* Y7CoIrTe2 (Cm): GGA-PBEsol formation energy -0.78 eV/atom
* MgSc₃Zn, (010)-oriented slab, film thickness ca. 10 Å, Miller indices {001} in the underlying tetragonal lattice, Li substitution at the outermost Sc positions: GGA-PBEsol E_vac − E_F 3.21 eV
* orthorhombic ordered Ta₀.₂₅Nb₀.₇₅O₂ (Immm, #71), (001) face, slab thickness = 7.0 Å: r²SCAN (remark: doubtful: the cell may not be fully relaxed) electronic DOS in a window of about ±0.2 eV centered on the Fermi energy 0.580 states/eV per atom
* TlSe-type KInS2 (I4/mcm), (100) surface, 15.4 Å film: GGA-PBEsol surface energy 0.23 J/m2